Calculated properties

elemental silicon, oxygen at an interstitial site complexed with a substitutional tellurium impurity, charge +1, spin 1/2, about Cs symmetry, nucleus: Si with 3 Si at 2.33 to 2.34 Å and 1 Te at 2.58 Å, 4.44 Å from the atom with the most spin / DD-PBE0 on HSE06 geometries (remark: probably depends on the cell's size) / net spin on the atom (in its Voronoi cell) 0.063 electrons
thermal ALD of TiSi2 on Si/Ti-terminated C54-TiSi2(131) (axes a < b < c) from Ti(CH3)Cl3, then SiHCl3, then H2, doses: 10 Pa for 2 s then 100 Pa for 10 s then 100 Pa for 10 s, with 5 s purges / a mean-field microkinetic model on RPBE//rev-vdW-DF2 (worse than guessing on published processes) (remark: this model missed its lab check; growth from the precursor alone may be false; the model has no sink for the precursor's carbon, so any that stays limits growth; some by-products' volatility is assumed; saturation is unsure, as dense layers rebuild the surface; a dose's limit may be the assumed depth at some temperatures) / lowest temperature of the ALD window (scanned from 50 to 400 °C) 300 °C
the reaction CH3CO* → CH3* + CO* on Rh(100) / harmonic transition-state theory on optB88-vdW//rev-vdW-DF2 (remark: the same calculation in rev-vdW-DF2 missed its lab check on barriers) / log10 of the forward rate constant in s⁻¹ (200 °C) 2.2 / log10 of the forward rate constant in s⁻¹ (300 °C) 4.2 / log10 of the forward rate constant in s⁻¹ (400 °C) 5.6 / log10 of the backward rate constant in s⁻¹ (300 °C, per site at unit coverages) 0.6
orthorhombic (Pca2_1) Hf0.5Zr0.5O2(001) ferroelectric capacitor with Ta-terminated TaN(111) electrodes at zero bias, 8 cation planes thick, ordered alloy, rock-salt TaN strained to fit the film, abrupt single-domain model, polarization counted from cubic fluorite, with 1/2 H added for each outermost cation at its top interface, polarized away from the top interface, planes counted from the interface that the polarization points away from / r²SCAN+rVV10 (remark: not checked against measurements) / out-of-plane polar cation-anion offset in cation plane 2 0.31 Å / out-of-plane polar cation-anion offset in cation plane 3 0.32 Å / out-of-plane polar cation-anion offset in cation plane 4 0.33 Å / out-of-plane polar cation-anion offset in cation plane 5 0.33 Å / out-of-plane polar cation-anion offset in cation plane 6 0.33 Å / out-of-plane polar cation-anion offset in cation plane 7 0.33 Å
amorphous-phase Ga2O3, Ga atom (bonded to 5 O; 3.73 Å from the defect) at interstitial H (charge +1; as a hydroxyl; nearest metals Ga at 2.4 Å, Ga at 2.5 Å, Ga at 2.7 Å, Ga at 3.0 Å and Ga at 3.5 Å) / LAK on r²SCAN geometries (remark: such values missed their lab check; a learned potential made the glass; includes a lasting rearrangement of the glass) / quadrupole coupling C_Q of ⁷¹Ga -25.9 MHz
beta-trisilicon tetranitride, bismuth incorporated on the silicon sublattice, charge -2, spin 1/2, about Cs symmetry, nucleus: Si with 4 N at 1.67 to 1.78 Å, 3.46 Å from the atom with the most spin, mean of 2 alike / HSE06 (remark: the isotropic part lacks core polarization) / principal ²⁹Si hyperfine value (smallest in size) -0.67 MHz / principal ²⁹Si hyperfine value (middle in size) 2.55 MHz / principal ²⁹Si hyperfine value (largest in size) 3.24 MHz
gas-phase formation of Re(OOH)Cl4 and HCl from ReCl5 and H2O2 by protonolysis / CCSD(T)//ωB97X-D3(BJ) (remark: the same calculation in ωB97M-V missed its lab check on transition metals' reaction enthalpies; strong spin-orbit coupling is left out) / reaction enthalpy at 298 K -26.5 kJ/mol
amorphous multicomponent oxide with In, Ga and Zn cations in a mole ratio of 3:2:1, O atom (bonded to 1 Ga and 2 Zn; 3.19 Å from the defect) at interstitial H (charge -1; as a hydroxyl; nearest metals In at 2.4 Å, Zn at 2.4 Å, In at 2.5 Å, Ga at 2.6 Å and In at 3.1 Å) / LAK on r²SCAN geometries (remark: such values missed their lab check; a learned potential made the glass; metals trap two of the electrons, and in HSE06 such forms are almost never as stable as charge +1; the sign means little, as η is near 1) / quadrupole coupling C_Q of ¹⁷O 3.89 MHz
polar orthorhombic (Pca21) Hf0.5Zr0.5O2 with Ge on 6.25% of the cation sites and Ce on 6.25% of the cation sites, stress-free, one quasi-random Hf14Zr14Ge2Ce2O64 cell / r²SCAN+rVV10 / volume per cation site 33.91 Å³ / mean polar displacement of the anions from their fluorite sites 0.234 Å
α-cristobalite SiO2(101) with a single-silanol density of 4.9 nm⁻², band of the O-H stretch of weakly hydrogen-bonded OH bonded to Si (the lower in wavenumber of 2 such; 2 modes per cell) at the reacting site before the step O-H* + HfCp(NMe2)3 → O-Hf(C5H5)(NMe2)2* + HNMe2, 1.6 nm² cell / r²SCAN+rVV10 (remark: not checked against measurements) / infrared intensity (per cell, field normal to the surface) 36 km/mol
hafnon (hafnium(IV) silicate), vanadium incorporated on the hafnium sublattice, charge 0, spin 1/2, about D2d symmetry, nucleus: V with 8 O at 2.05 to 2.17 Å, part of the defect and with the most spin / PBEsol on HSE06 geometries / net spin on the atom (in its Voronoi cell) 0.993 electrons
Ir(111) surface with a 1/4 ML (2×2) oxygen overlayer in fcc hollow sites, Mo atom (in Cl4Mo; bonded to 4 Cl, and to O and 2 Ir of the surface) of reacted MoCl5 (split into Cl4Mo (on Ir and O) and Cl (on Ir)), coverage 0.98 per nm² / RPBE ΔSCF on r²SCAN+rVV10 geometries (remark: not checked against measurements; other products may be lower; less sure for a transition metal in a compound) / core-level Mo 3d5/2 binding-energy shift (relative to Mo bonded to 6 C in gaseous hexacarbonylmolybdenum, after adding the adsorbate-free surface's work function) 0.02 eV
6-cation-layer rutile (P42/mnm) TiO2(110) slab in vacuum, 2×1 cell, bare, doped with 1 La for Ti and 1 interstitial H per 38 Å² cell, dopants in the second cation layer / r²SCAN+rVV10 (remark: not checked against measurements) / solution energy (taking up hexagonal La2O3 and H2O and giving off rutile TiO2) 0.840 eV per La / change on doping in the vacuum-level step (face near the dopants minus far face) 0.47 eV
bare amorphous Al2O3, etch step CH3F(g) → CH3 (on 1 O) + F (on 1 Al), with the surface's O-Al and O-Al formed, and O-Al parted (CH3F breaking its C-F bond), 1.11 nm² cell / rev-vdW-DF2//r²SCAN+rVV10 (remark: not checked against measurements; one patch of a glass that a learned potential made) / activation barrier (from the adsorbed state) 0.94 eV / transition-state energy (relative to the separated reactants) 0.12 eV / reverse barrier 2.15 eV
reaction cyclo[C(CH3)CH2CH2CH2CH2]* → cyclo[C(CH3)CH2CH2CH2CH]* + H* on Al-terminated D023-ZrAl3(110) / rev-vdW-DF2 (remark: not checked against measurements) / reaction energy (each species adsorbed separately) 0.05 eV
IGZO [R3m], silver incorporated on the gallium sublattice, ordered model, neutral, averaged over directions / HSE06 (partly with r²SCAN force constants) + T-matrix and Boltzmann transport (remark: the same calculation in r2SCAN missed its lab check; the real, disordered material conducts heat much less well) / threshold defect concentration (lowering the lattice thermal conductivity at 300 K by 10%) 3.4e+19 cm⁻³ / threshold defect concentration (lowering the lattice thermal conductivity at 300 K by 50%) 9.8e+20 cm⁻³
aminated m-HfO2(001) with 3.8 bridging NH2/nm² and 3.8 bridging OH/nm², Cl atom (in ClF, which has no bond to the surface; bonded to F) of reacted ClF3 (split into ClF (with no bond to the surface) and 2 × F (on Hf)), coverage 0.95 per nm² / r²SCAN+rVV10 (remark: the surface is metastable, as it has a lower form; other products may be lower) / bond length Cl-F 1.65 Å / height above the adsorbate-free surface's top heavy atom 2.5 Å
alpha-quartz germanium(IV) oxide, titanium incorporated on the germanium sublattice, charge +1, spin 1/2, about C1 symmetry, nucleus: Ge with 4 O at 1.73 to 1.76 Å, 4.36 Å from the atom with the most spin / PBEsol on HSE06 geometries (remark: a lower, rearranged state exists; the isotropic part lacks core polarization) / isotropic ⁷³Ge hyperfine coupling a 1.76 MHz / axial ⁷³Ge hyperfine coupling b (A∥ = a + 2b) -0.02 MHz
Ti(CH3)Cl3 on γ-TiAl(110), Al-terminated, precovered with Cl (8.8 nm⁻²), 1.37 nm² cell / optB88-vdW//rev-vdW-DF2 (remark: the same calculation in rev-vdW-DF2 missed its lab check on clean surfaces; the surface itself rearranges; the layer rearranges into a lower form than its reference; an adsorbed state may be short-lived; the search may have missed a lower arrangement of the layer; may include a further rebuilding of the surface; the layer is metastable) / adsorption energy (negative if bound) -0.60 eV
the reaction cyclo[C(CH2CH3)(SiI3)CHCHCHCH]* → (EtCp)* + SiI3* on Co/Si-terminated CoSi2(110) / rev-vdW-DF2 / C-Si distance in the transition state (breaking bond) 2.35 Å / magnitude of the transition state's imaginary frequency (rigid slab) 99 cm-1 / net Bader charge on the adsorbate in the transition state -0.67 e / zero-point correction to the forward barrier -0.10 eV
A-type lanthanum sesquioxide, silicon incorporated on the lanthanum sublattice complexed with fluorine incorporated on the oxygen sublattice, charge +1, spin 1/2, on the O site with 6 La at a mean 2.73 Å, about C1 symmetry, nucleus: La with 7 O at 2.32 to 2.88 Å, 3.76 Å from the atom with the most spin / r²SCAN on HSE06 geometries (remark: hardly checked against measurements for such a metal; this charge is never the stable one; the cell is far too small for this state; the orbital term is left out, and may be large; the isotropic part lacks core polarization) / isotropic ¹³⁹La hyperfine coupling a 60.2 MHz / axial ¹³⁹La hyperfine coupling b (A∥ = a + 2b) 4.49 MHz
the aqueous cleavage of the Mo-N bond of MoO2(OH)-NHMoO2OH (a cluster model of the oxidised surface of a nitride of Mo) by H2O2 (keeping its O-O bond), 3 further explicit waters, etchant at 1 mol/L, a path on which the metal first binds the new group / B3LYP-D4/C-PCM (remark: this method missed its lab check; the metal has fewer neighbors than in many solids, so may react far more easily than its film; the metal may hold too few waters; ωB97M-V's barriers on metals are below measured ones; forms with a further bridge, which can be much lower, were left out) / Gibbs energy rise at 25 °C (between the two points that set ωB97M-V's barrier) 6.4 kJ/mol
CdTe [F-43m], interstitial Ag at the Te core of the Frank partial of interstitial type, Burgers vector 1/3⟨111⟩, line along ⟨110⟩, fault plane (111), lowest core structure found, one defect per 18.5 Å of line / HSE06 on r²SCAN geometries (remark: the same calculation in r2SCAN missed its lab check in Si; the clean core has a lower form, which was corrected for; includes the potential of a charged line, which depends on the cell) / binding energy to the dislocation (positive if they attract, Fermi level 0.33 eV above the valence band) 0.76 eV / binding energy to the dislocation (positive if they attract, Fermi level 1.44 eV above the valence band) 1.65 eV
indium monophosphide, carbon at an interstitial site, neutral, 2 unpaired electrons / PBEsol (partly with r²SCAN force constants) + T-matrix (remark: not checked against measurements; leaves out scattering by the defect's spin or reorientation) / lowest resonant phonon-scattering frequency (sharp or broad, from the scattering phase shifts) 1.4 THz